Task: estimate the r²SCAN on r²SCAN+rVV10 geometries result for a free-standing (001) film of 6 cation layers cut from polar orthorhombic (Pca21) ZrO2 (polar axis c, 1×2 cell, with 2 × (OH⁻ added on the positive face and H⁺ added on the negative face), doped with 1 La for Zr and 1 F for O per 53 Å² cell, dopants in the outermost cation layer at the polarization's negative face) (remark: not checked against measurements; sensitive to the arrangement of H).
Answer: doping-induced shift of the vacuum level at the positive polar face relative to that at the negative polar face -0.11 eV

Q: What does PBEsol on r²SCAN+rVV10 geometries give for a Pca2_1 Hf0.5Zr0.5O2 (111) slab in vacuum (6 cation layers) (polar axis c, Hf and Zr in alternate planes, with 1 × (OH⁻ added on the positive face and H⁺ added on the negative face), doped with 1 La for Hf and 1 interstitial H per 45 Å² cell, dopants in the outermost cation layer at the polarization's positive face) (remark: not checked against measurements; sensitive to the arrangement of H)?
A: The doping-induced shift of the vacuum level at the positive polar face relative to that at the negative polar face is -0.70 eV.

Task: estimate the PBEsol on r²SCAN+rVV10 geometries result for a Pca2_1 HfO2 (111) slab in vacuum (6 cation layers) (polar axis c, 1 OH⁻ on the positive face and 1 H⁺ on the negative face, with 2 Al for Hf and 1 O vacancy per 45 Å² cell, dopants in the middle layers) (remark: not checked against measurements; the doped film is only metastable; sensitive to the arrangement of H; its sign can depend on which middle layer the dopants took).
Answer: doping-induced shift of the vacuum level at the positive polar face relative to that at the negative polar face 0.14 eV

Q: What does LDA on r²SCAN+rVV10 geometries give for a Pca2_1 HfO2 (001) slab in vacuum (6 cation layers) (polar axis ∥ c, per 1×2 cell of 52 Å²: 2 OH⁻ on the positive face, 2 H⁺ on the negative face, 2 Lu-for-Hf substitutions, 1 O vacancy, with Lu in the surface cation layer at the negative end of the polarization) (remark: not checked against measurements; sensitive to the arrangement of H)?
A: The doping-induced shift of the vacuum level at the positive polar face relative to that at the negative polar face is -0.93 eV.

Task: estimate the r²SCAN+rVV10 result for a free-standing (001) film of 6 cation layers cut from polar orthorhombic (Pca21) Hf0.5Zr0.5O2 (polar axis c, Hf and Zr in alternate planes, 1×2 cell, with 2 × (OH⁻ added on the positive face and H⁺ added on the negative face), doped with 1 Mg for Hf and 1 O vacancy per 53 Å² cell, dopants in the outermost cation layer at the polarization's negative face) (remark: not checked against measurements; includes a lasting rearrangement of the host; sensitive to the arrangement of H).
Answer: doping-induced shift of the vacuum level at the positive polar face relative to that at the negative polar face 0.04 eV

Task: estimate the r²SCAN+rVV10 result for a Pca2_1 ZrO2 (001) slab in vacuum (6 cation layers) (polar axis along c, 1×2 supercell (53 Å²) with 2 OH⁻ adsorbed on the positive surface and 2 H⁺ on the negative surface, 2 Lu substituting for Zr and 1 oxygen vacancy, dopants in the outermost cation layer of the positive polar surface) (remark: not checked against measurements; sensitive to the arrangement of H).
Answer: doping-induced shift of the vacuum level at the positive polar face relative to that at the negative polar face 0.59 eV

Q: What does r²SCAN+rVV10 give for a freestanding (-111)-oriented monoclinic Hf0.5Zr0.5O2 (P21/c) thin film with a thickness of 6 cation layers (Hf and Zr in alternate planes, with 2 H2O taken up on each face, doped with 1 Sr for Hf and 1 O vacancy per 44 Å² cell, dopants in the outermost cation layer at the face with the higher vacuum level before doping) (remark: not checked against measurements; sensitive to the arrangement of H)?
A: The change with doping in E_vac(high) − E_vac(low), with high and low denoting the faces as ranked before doping is -0.76 eV.

Q: What does r²SCAN+rVV10 give for a free-standing (001) film of 6 cation layers cut from polar orthorhombic (Pca21) ZrO2 (polar axis c, 1×2 cell, with 2 × (OH⁻ added on the positive face and H⁺ added on the negative face), doped with 2 In for Zr and 1 O vacancy per 53 Å² cell, dopants in the outermost cation layer at the polarization's negative face) (remark: not checked against measurements; sensitive to the arrangement of H)?
A: The doping-induced shift of the vacuum level at the positive polar face relative to that at the negative polar face is -0.09 eV.

Q: What does LDA on r²SCAN+rVV10 geometries give for a free-standing (001) film of 6 cation layers cut from polar orthorhombic (Pca21) ZrO2 (polar axis c, 1×2 cell, with 2 × (OH⁻ added on the positive face and H⁺ added on the negative face), doped with 1 Be for Zr and 1 O vacancy per 53 Å² cell, dopants in the middle layers) (remark: not checked against measurements; includes a rearrangement of a face; sensitive to the arrangement of H; its sign can depend on which middle layer the dopants took)?
A: The doping-induced shift of the vacuum level at the positive polar face relative to that at the negative polar face is -1.48 eV.

Task: estimate the LDA on r²SCAN+rVV10 geometries result for a free-standing (-111) film of 6 cation layers cut from monoclinic (P21/c) HfO2 (with 2 H2O taken up on each face, doped with 2 La for Hf and 1 O vacancy per 44 Å² cell, dopants in the second cation layer) (remark: not checked against measurements; sensitive to the arrangement of H).
Answer: vacuum-level offset of the doped film minus that of the undoped film (dopant-side face relative to the opposite face) -0.36 eV

Task: estimate the LDA on r²SCAN+rVV10 geometries result for a free-standing (010) film of 6 cation layers cut from polar orthorhombic (Pca21) HfO2 (polar axis c, 2×1 cell, bare, doped with 2 Gd for Hf and 1 O vacancy per 53 Å² cell, dopants in the middle layers) (remark: not checked against measurements; includes the doped film's leaving its phase; its sign can depend on which middle layer the dopants took).
Answer: change with doping in E_vac(high) − E_vac(low), with high and low denoting the faces as ranked before doping -0.32 eV

Q: What does r²SCAN on r²SCAN+rVV10 geometries give for a freestanding (-111)-oriented monoclinic Hf0.5Zr0.5O2 (P21/c) thin film with a thickness of 6 cation layers (Hf and Zr in alternate planes, with 2 H2O taken up on each face, doped with 1 Si for Hf per 44 Å² cell, dopants in the second cation layer at the face with the higher vacuum level before doping) (remark: not checked against measurements; sensitive to the arrangement of H)?
A: The change with doping in E_vac(high) − E_vac(low), with high and low denoting the faces as ranked before doping is -0.67 eV.